Simulation summary

- Cu diffusion along the Σ5 (001) twist GB in fcc Rh: RPBE (remark: the same calculation in r2SCAN missed its lab check; may depend on the cell's width) energy of the Cu interstitial or interstitialcy above the most stable state of Cu there 1.13 eV